Formula, Symmetry, Functional, Remark, Largest atomic moment [μB], Magnetisation [T], Size of the spin polarisation at Fermi level [%], Lead of parallel spins over the best other order [meV per magnetic atom]
NaTiSe2, "R-3m, rhombohedral", DFT (r2SCAN), the magnetic order is undecided, 0.85, 0.00, 0.00, -1